Compound; Space group; Functional; Result
Sc(SH)S; Cmc21; the study of doping limits (r²SCAN+rVV10, against HSE06's band edges); "depth of the n-type pinning level below the bottom of the conduction band 0.44 eV; p-type doping limit above the VBM 0.23 eV"
K1 La1 Se4 Si1; P2₁; the study of doping limits (r²SCAN, against HSE06's band edges); depth of the n-type pinning level below the bottom of the conduction band 0.88 eV
BeZnSi2As4; I-4; the study of doping limits (r²SCAN, against HSE06's band edges); "depth of the n-type pinning level below the bottom of the conduction band 0.39 eV; p-type doping limit above the VBM -0.22 eV"
Cd2 Mg2 Se1 Te3; C2; the study of doping limits (r²SCAN+rVV10, against HSE06's band edges); "depth of the n-type pinning level below the bottom of the conduction band -0.12 eV; p-type doping limit above the VBM 0.18 eV"
Sr₃Sb₄ (strontium antimonide); Fdd2; the study of doping limits (r²SCAN+rVV10, against HSE06's band edges); "depth of the n-type pinning level below the bottom of the conduction band -0.71 eV; p-type doping limit above the VBM -0.27 eV"
ordoñezite (zinc antimonate); -; the study of doping limits (r²SCAN, against HSE06's band edges); "depth of the n-type pinning level below the bottom of the conduction band -1.44 eV; p-type doping limit above the VBM 1.56 eV"
NaMgAs (sodium magnesium arsenide); P4/nmm; the study of doping limits (r²SCAN+rVV10, against HSE06's band edges); "depth of the n-type pinning level below the bottom of the conduction band -0.39 eV; p-type doping limit above the VBM -0.06 eV; lower of the two doping limits, each measured into the gap from its band edge -0.39 eV"
Ge1 Se1 Sn4 Te4; R3m; the study of doping limits (r²SCAN, against HSE06's band edges); "depth of the n-type pinning level below the bottom of the conduction band 0.628 eV; p-type doping limit above the VBM -0.55 eV"
Cd₂Ti₃O₈ (cadmium titanium oxide); P6₃mc; the study of doping limits (r²SCAN, against HSE06's band edges); "depth of the n-type pinning level below the bottom of the conduction band 0.45 eV; p-type doping limit above the VBM 2.08 eV"
Bi2S3; R-3m; the study of doping limits (r²SCAN+rVV10, against HSE06's band edges); "depth of the n-type pinning level below the bottom of the conduction band -0.248 eV; p-type doping limit above the VBM 0.39 eV"
Bi4GeTe7; P-3m1; the study of doping limits (r²SCAN+rVV10, against HSE06's band edges); "depth of the n-type pinning level below the bottom of the conduction band 0.527 eV; p-type doping limit above the VBM 0.38 eV"
spinel silver molybdate; -; the study of doping limits (r²SCAN, against HSE06's band edges); depth of the n-type pinning level below the bottom of the conduction band 1.63 eV
CaLa₂Se₄ (calcium lanthanum selenide); I4̄2d; the study of doping limits (r²SCAN, against HSE06's band edges); "depth of the n-type pinning level below the bottom of the conduction band 0.03 eV; p-type doping limit above the VBM 1.28 eV; lower of the two doping limits, each measured into the gap from its band edge 0.03 eV"
La₃AlSe₆ (lanthanum aluminum selenide); Cmc2₁; the study of doping limits (r²SCAN, against HSE06's band edges); "depth of the n-type pinning level below the bottom of the conduction band -0.03 eV; p-type doping limit above the VBM 0.26 eV; lower of the two doping limits, each measured into the gap from its band edge -0.03 eV"
S1 Sb2 Se2; R3̄m; the study of doping limits (r²SCAN+rVV10, against HSE06's band edges); "depth of the n-type pinning level below the bottom of the conduction band 0.02 eV; p-type doping limit above the VBM -0.42 eV; larger of the n-type and p-type doping limits 0.02 eV"
PbSnTe2; R-3m; the study of doping limits (r²SCAN+rVV10, against HSE06's band edges); "depth of the n-type pinning level below the bottom of the conduction band 0.27 eV; p-type doping limit above the VBM -0.56 eV"